Formula; Case; Functional; Mean Rh-Cl bond length between added atoms and substrate [Å]
Pnma Rh2Si(010) with one adsorbed Cl atom per cell; surface area per cell: 80 Å²; DFT (r2SCAN); 2.49